{"compound": "Sc3Zr3TaN8", "space_group": "R-3m, #166", "method": "r²SCAN", "G-modulus [GPa]": 159, "E-modulus [GPa]": 382, "Poisson ratio (ν)": 0.20, "density ρ [g/cc]": 6.35, "modulus of hydrostatic compression [GPa]": 215, "universal anisotropy index A^U": 0.02}
{"compound": "ScMgNiPt", "space_group": "F-43m, #216", "method": "r²SCAN", "plasma frequency ωp [eV]": 6.37, "RMS Fermi velocity [×10⁵ m/s]": 6.36, "product of resistivity and mean free path [×10⁻¹⁶ Ω m²]": 8.12}
{"compound": "Ti3N2", "space_group": "P-3m1, #164", "method": "r²SCAN", "EFG Vzz (N) [×10²¹ V/m²]": 0.49, "N quadrupolar asymmetry parameter ηQ": 0.00, "modulus of the nitrogen nuclear quadrupole coupling e²Qq/h [MHz]": 0.243, "highest N NQR frequency [MHz]": 0.182}
{"compound": "Ta3Mo(PO4)6", "space_group": "R3", "method": "r2SCAN+U", "O 2p electron count per atom (filled states)": 5.0, "mean energy of the filled oxygen 2p states measured from the valence band edge [eV]": -4.70}
{"compound": "GdAuPb", "space_group": "F-43m, #216", "method": "r²SCAN", "net magnetization [Bohr magnetons per atom]": 0.00}
{"compound": "Ca2CoNbO6", "space_group": "P21/m", "method": "r2SCAN+U", "electron DOS effective mass [m0]": 25, "electron effective density of states (Nc) at room temperature [cm⁻³]": 3.1e+21, "energy distance to the next-lowest conduction band with the same spin orientation [eV]": 0.00, "effective hole mass [m0]": 1.7, "density-of-states mass md* for holes [m0]": 5.7, "effective density of states in the valence band at room temperature [cm⁻³]": 3.5e+20}
{"compound": "Ti6AuAl5", "space_group": "P2/m, #10", "method": "r²SCAN", "titanium 3d density of states at the Fermi energy per eV per titanium atom": 0.88, "gold 5d density of states at the Fermi energy per eV per gold atom": 0.078, "aluminum 3p density of states at the Fermi energy per eV per aluminum atom": 0.13}
{"compound": "Cu3SbTe4", "space_group": "I-42m", "method": "r2SCAN+rVV10", "resistivity–mean free path product along the worst axis [×10⁻¹⁶ Ω m²]": 67.0}
{"compound": "TaNiRhIr", "space_group": "Pmmm", "system": "193Ir Mössbauer spectrum", "method": "r²SCAN", "Ir isomer shift relative to Ir metal [mm/s]": 0.92}
{"compound": "Ag2ZrF6", "space_group": "P2_1/c, #14", "method": "r²SCAN", "G-modulus [GPa]": 5.1, "E-modulus [GPa]": 14.0, "Poisson ratio (ν)": 0.37, "density ρ [g/cc]": 4.59, "modulus of hydrostatic compression [GPa]": 15.6, "universal anisotropy index A^U": 0.97}
{"compound": "CaMnPdAs2", "space_group": "I-4m2, #119", "method": "HSE06", "theoretical band gap [eV]": 0.00}
{"compound": "DyAgTe2", "space_group": "P-42_1m, #113", "method": "r2SCAN+rVV10", "remark": "4f levels left out", "pressure derivative of the band gap [meV/GPa]": -27.2, "theoretical volumetric deformation potential of the energy gap [eV]": 1.31, "theoretical direct band gap deformation potential ∂Eg,dir/∂ln V [eV]": 1.07, "modulus of hydrostatic compression [GPa]": 48.1}
{"compound": "Ca2CmSbO6", "space_group": "Pc, #7", "method": "r²SCAN", "Sb 5p electron count per atom (filled states)": 1.0, "mean energy of the filled antimony 5p states measured from the valence band edge [eV]": -4.51, "O 2p electron count per atom (filled states)": 5.1, "mean energy of the filled oxygen 2p states measured from the valence band edge [eV]": -2.24}
{"compound": "Eu2H3Br", "space_group": "P-3m1, #164", "method": "r²SCAN", "mean atoms-in-molecules (AIM) charge on Eu [e]": 1.43, "mean atoms-in-molecules (AIM) charge on H [e]": -0.69, "mean atoms-in-molecules (AIM) charge on Br [e]": -0.81}
{"compound": "Zn2Ga3Al6", "space_group": "R-3m", "method": "r²SCAN", "mean Zn Bader volume [Å3]": 16.8, "mean Ga Bader volume [Å3]": 18.3, "mean Al Bader volume [Å3]": 14.6}
{"compound": "silver dichromate (Ag2Cr2O7)", "space_group": "P-1, #2", "method": "r²SCAN", "stiffness coefficient c24 [GPa]": -1.5, "stiffness coefficient c25 [GPa]": -0.5, "stiffness coefficient c26 [GPa]": -12.8, "stiffness coefficient c34 [GPa]": -0.8, "stiffness coefficient c35 [GPa]": -4.3, "stiffness coefficient c36 [GPa]": -2.2}
{"compound": "YbHfP2", "space_group": "R-3m, #166", "method": "r²SCAN", "CIELAB lightness": 68, "CIELAB red-green coordinate a*": 2, "CIELAB b*": -4, "chroma (C*ab)": 4}
{"compound": "C16H10CrO6S", "space_group": "P2_1/m, #11", "method": "r2SCAN+rVV10 shifted to the HSE06 gap", "real part of the refractive index for E ∥ b at 589 nm": 1.82, "RI at 589 nm (almost normal to the bc plane)": 2.05, "589 nm refractive index for polarization 4° off the c-axis": 2.46}
{"compound": "K2CeSbSe4", "space_group": "P2/m, #10", "method": "r2SCAN+rVV10", "abs(m_spin) on Ce (SOC) [μB]": 0.98}
{"compound": "ordered Zr0.5Ti0.5O2", "space_group": "P1, #1", "method": "r²SCAN", "ratio of bulk modulus to shear modulus": 2.41, "longitudinal acoustic velocity [km/s]": 7.63, "transverse elastic wave velocity vt [km/s]": 3.94, "Debye velocity [km/s]": 4.42, "Debye temperature (ΘD) [K]": 592, "κL,min [W/m·K]": 1.7}
{"compound": "Mo2RuAl", "space_group": "Immm, #71", "method": "r²SCAN", "stiffness coefficient c11 [GPa]": 394, "stiffness coefficient c12 [GPa]": 202, "stiffness coefficient c13 [GPa]": 158, "stiffness coefficient c22 [GPa]": 424, "stiffness coefficient c23 [GPa]": 126, "stiffness coefficient c33 [GPa]": 424}
{"compound": "TiZn5", "space_group": "Immm, #71", "method": "r²SCAN", "density of states at the Fermi level [per eV per atom]": 0.46}
{"compound": "MgZr4N5", "space_group": "I4/m, #87", "method": "r²SCAN", "bulk elastic modulus [GPa]": 243}
{"compound": "Ca2RhB10", "space_group": "Pbam, #55", "method": "r²SCAN", "theoretical band gap [eV]": 0.00}